DFT results

Task: estimate the r2SCAN meta-GGA result for Mo3Rh2Pt2 (P-1, no. 2).
Answer: plasma frequency 4.51 eV, rms Fermi velocity 3.89 ×10⁵ m/s, resistivity times mean free path 10.5 ×10⁻¹⁶ Ω m², lowest plasma frequency 3.78 eV, highest plasma frequency 4.91 eV and resistivity times mean free path along best axis 8.70 ×10⁻¹⁶ Ω m²

Task: estimate the r2SCAN meta-GGA result for SrRh2Zn9 (I41/amd, no. 141).
Answer: plasma frequency 3.61 eV, rms Fermi velocity 4.39 ×10⁵ m/s, resistivity times mean free path 18.4 ×10⁻¹⁶ Ω m², lowest plasma frequency 3.54 eV, highest plasma frequency 3.74 eV and resistivity times mean free path along best axis 17.8 ×10⁻¹⁶ Ω m²

Q: What does r2SCAN meta-GGA give for RuRh2Ga3 (P-3m1, no. 164)?
A: The plasma frequency is 4.89 eV, the rms Fermi velocity is 7.67 ×10⁵ m/s, the resistivity times mean free path is 17.2 ×10⁻¹⁶ Ω m², the lowest plasma frequency is 4.23 eV, the highest plasma frequency is 5.19 eV and the resistivity times mean free path along best axis is 15.8 ×10⁻¹⁶ Ω m².

Task: estimate the r2SCAN meta-GGA result for AlCr2Se4 (Fd-3m, no. 227).
Answer: plasma frequency 2.22 eV, rms Fermi velocity 3.49 ×10⁵ m/s, resistivity times mean free path 37.1 ×10⁻¹⁶ Ω m² and spin polarisation of current 82 %

Q: What does r2SCAN meta-GGA give for GeV4Se4S4 (F-43m, no. 216)?
A: The plasma frequency is 1.77 eV, the rms Fermi velocity is 2.61 ×10⁵ m/s, the resistivity times mean free path is 55.0 ×10⁻¹⁶ Ω m² and the spin polarisation of current is -47 %.

Q: What does r2SCAN meta-GGA give for V2Ir5Pt (Amm2)?
A: The plasma frequency is 4.18 eV, the rms Fermi velocity is 4.22 ×10⁵ m/s, the resistivity times mean free path is 13.5 ×10⁻¹⁶ Ω m², the lowest plasma frequency is 4.09 eV, the highest plasma frequency is 4.36 eV and the resistivity times mean free path along best axis is 12.2 ×10⁻¹⁶ Ω m².

Q: What does r2SCAN+rVV10 give for Rb2U2TiSe6 (C2/m)?
A: The plasma frequency is 1.00 eV, the rms Fermi velocity is 2.32 ×10⁵ m/s, the resistivity times mean free path is 122 ×10⁻¹⁶ Ω m², the lowest plasma frequency is 0.09 eV, the highest plasma frequency is 1.29 eV and the resistivity times mean free path along best axis is 74.9 ×10⁻¹⁶ Ω m².

Task: estimate the r2SCAN meta-GGA result for Zn11In3 (Immm, no. 71).
Answer: plasma frequency 8.41 eV, rms Fermi velocity 12.2 ×10⁵ m/s, resistivity times mean free path 8.97 ×10⁻¹⁶ Ω m², lowest plasma frequency 8.09 eV, highest plasma frequency 8.68 eV and resistivity times mean free path along best axis 8.56 ×10⁻¹⁶ Ω m²

Task: estimate the r2SCAN meta-GGA result for CoNi5Pt6 (Cmmm, no. 65).
Answer: plasma frequency 6.48 eV, rms Fermi velocity 4.97 ×10⁵ m/s, resistivity times mean free path 7.12 ×10⁻¹⁶ Ω m², lowest plasma frequency 6.34 eV, highest plasma frequency 6.58 eV and resistivity times mean free path along best axis 7.03 ×10⁻¹⁶ Ω m²

Task: estimate the r2SCAN meta-GGA result for HfCu4Zn5 (P4/mmm).
Answer: plasma frequency 6.84 eV, rms Fermi velocity 8.26 ×10⁵ m/s, resistivity times mean free path 9.00 ×10⁻¹⁶ Ω m², lowest plasma frequency 5.98 eV, highest plasma frequency 7.22 eV and resistivity times mean free path along best axis 7.91 ×10⁻¹⁶ Ω m²

Q: What does r2SCAN meta-GGA give for CaScHf2N4 (Imma, no. 74)?
A: The plasma frequency is 4.87 eV, the rms Fermi velocity is 8.58 ×10⁵ m/s, the resistivity times mean free path is 17.9 ×10⁻¹⁶ Ω m², the lowest plasma frequency is 4.63 eV, the highest plasma frequency is 4.99 eV and the resistivity times mean free path along best axis is 17.1 ×10⁻¹⁶ Ω m².

Task: estimate the r2SCAN meta-GGA result for AcAg2F6 (C2/m, no. 12).
Answer: plasma frequency 1.10 eV, rms Fermi velocity 1.48 ×10⁵ m/s, resistivity times mean free path 64.1 ×10⁻¹⁶ Ω m², lowest plasma frequency 0.79 eV, highest plasma frequency 1.45 eV and resistivity times mean free path along best axis 39.2 ×10⁻¹⁶ Ω m²

Task: estimate the r2SCAN meta-GGA result for La2Pd3As (Fmmm, no. 69).
Answer: plasma frequency 2.03 eV, rms Fermi velocity 3.39 ×10⁵ m/s, resistivity times mean free path 44.8 ×10⁻¹⁶ Ω m², lowest plasma frequency 1.17 eV, highest plasma frequency 2.60 eV and resistivity times mean free path along best axis 30.0 ×10⁻¹⁶ Ω m²

Q: What does r2SCAN meta-GGA give for LaAu2Si (Cmcm)?
A: The plasma frequency is 3.80 eV, the rms Fermi velocity is 4.86 ×10⁵ m/s, the resistivity times mean free path is 17.5 ×10⁻¹⁶ Ω m², the lowest plasma frequency is 3.33 eV, the highest plasma frequency is 4.57 eV and the resistivity times mean free path along best axis is 12.4 ×10⁻¹⁶ Ω m².

Task: estimate the r2SCAN meta-GGA result for HfCo2Ir (P4/mmm, no. 123).
Answer: plasma frequency 3.32 eV, rms Fermi velocity 2.99 ×10⁵ m/s, resistivity times mean free path 14.9 ×10⁻¹⁶ Ω m², lowest plasma frequency 1.71 eV, highest plasma frequency 3.88 eV and resistivity times mean free path along best axis 11.2 ×10⁻¹⁶ Ω m²

Task: estimate the r2SCAN meta-GGA result for Ca4HfNb3N8 (R-3m, no. 166).
Answer: plasma frequency 4.16 eV, rms Fermi velocity 5.23 ×10⁵ m/s, resistivity times mean free path 15.7 ×10⁻¹⁶ Ω m², lowest plasma frequency 3.20 eV, highest plasma frequency 4.57 eV and resistivity times mean free path along best axis 13.2 ×10⁻¹⁶ Ω m²